Simulation summary

| formula | symmetry | theory | remark | In₂GaAlP₄–In₂GaAlSb₄ mixing energy (I4̄ endmembers as reference) [meV/atom] |
|---|---|---|---|---|
| In2GaAlSb2P2 | P1 | DFT-HSE06 | doubtful: it includes the strain energy of another functional's geometry | 31.23 |